Simulation summary

1. AlNb₂B₆ (P6/mmm): DFT (PBEsol) bulk modulus K 246 GPa
2. Bi31NiO32Se16 (P4mm): DFT (r2SCAN) (remark: the magnetic order is undecided) maximum magnetic moment on an individual atom 0.67 Bohr magnetons, saturation magnetization 0.01 T, energy of the lowest non-ferromagnetic order relative to the ferromagnetic state 0.0 meV per magnetic atom
3. GaPt₂Mg₂(103) (Immm): DFT (r2SCAN) γ_surf 1.21 J/m²
4. Ga₂BiTe₃(001) (Immm): RPBE γ_surf 0.05 J/m²
5. Hf₇CrSr₈N₁₆ (C2/m): r2SCANh (remark: the magnetic order is undecided) magnetization M 0.07 μB/atom
6. Y₂CaTe₄ (P2/m): DFT (r2SCAN) magnetization M 0.00 μB/atom
7. Zn(NH₃)CO₃(010) (Pna2₁): r2SCAN+rVV10 IP 6.43 eV
8. beta-CuB₄O₇, bands: r2scan, kelvin: 600: r2SCAN+DMFT on the frontier bands at 600 K, paramagnetic paramagnetic gap from DMFT on the frontier bands 5.0 eV, single-axis long-lived local moment of the paramagnetic phase with the frontier bands treated in DMFT 1 Bohr magnetons
9. ZrAl (Fm-3m): DFT (r2SCAN) ρ_calc 4.55 g cm⁻³, cohesive energy Ec 4.61 eV atom⁻¹, density of states at the Fermi level 0.806 per eV per atom; vs observed: ZrAl (Cmcm): density 5.022 g/cm³ (X-ray density)
10. SnZnCu₂TeSe₃ (Cm): r2SCAN+rVV10 ρ_calc 5.83 g cm⁻³, energy relative to competing phases 30 meV per atom, cohesive energy Ec 3.40 eV atom⁻¹
11. TbDy (P-6m2), (0001) surface: DFT (r2SCAN) (remark: on the Dy side of (0001), next to Dy) dissociation barrier of adsorbed NH₃ (r2SCAN) 0.61 eV, r2SCAN saddle-point energy for NH₃ dissociation -0.247 eV, adsorption energy ΔE_ads of NH₃ dissociated into neighboring fragments, calculated with r2SCAN -2.56 eV
12. ZnPd₉Sb₂ (P4/mmm): DFT (r2SCAN) magnetization M 0.00 μB/atom
13. BiSbTe₃ (R3m): rev-vdW-DF2 formation enthalpy -0.17 eV atom⁻¹
14. AgMnF4 (P21/c), (011) surface: r2SCAN+U γ_surf 0.50 J/m²
15. CaGeO₃ wollastonite (P-1), Co_{Ge} defect: the study of a defect (r2SCAN, against HSE06's band edges) ΔEf of the defect at midgap under optimal growth conditions for its formation 1.30 eV
16. Cu₂SrSi₂ (I4/mmm): DFT (r2SCAN) ρ_calc 5.22 g cm⁻³, energy relative to competing phases 16 meV per atom, cohesive energy Ec 4.16 eV atom⁻¹, density of states at the Fermi level 0.31 per eV per atom
17. SnGa₂Te (I-42d): HSEsol magnetization M 0.00 μB/atom
18. SnGaCuS₄ (Imma): HSE06+D3 computed band-gap energy 1.58 eV
19. Nb3Ni3Ga2 (Cmcm), (100) surface, no spin: DFT (r2SCAN) work function 4.26 eV
20. ScHo₃O₆ (R-3): hybrid DFT (HSE06) (remark: 4f levels left out) computed smallest direct gap 6.09 eV, computed fundamental gap including spin–orbit effects 6.06 eV
21. AuLiI₄ (P2₁/c), V_{I}⁰ defect, I-rich: r2SCAN+rVV10 defect formation enthalpy ΔHf 1.11 eV
22. ordered Hf₀.₅Zr₀.₅Ru(110) (Fm-3m): learned potential, on a structure that it relaxed and DFT didn't MLIP adsorption energy of CO at the MLIP-relaxed geometry, without DFT relaxation -2.05 eV
23. Sc5Sb4Te (I4/m), (001) surface: DFT (r2SCAN) (remark: on (001), next to Sb and Sc) Ea(H₂(g) dissociative adsorption, r2SCAN) 1.358 eV, dissociation barrier of adsorbed H₂ (r2SCAN) 1.55 eV, r2SCAN saddle-point energy for H₂ dissociation 1.36 eV, adsorption energy ΔE_ads of H₂ dissociated into neighboring fragments, calculated with r2SCAN 1.32 eV
24. Zn₂Pd₃Pr (P6/mmm): DFT (r2SCAN) volume 17.8 Å3/atom